DFT results

CaScCr₂O₈ (I-4m2, #119) by r²SCAN+U → ε_2^inter(3 eV) 3.8, ε_2^inter(5 eV) 4.8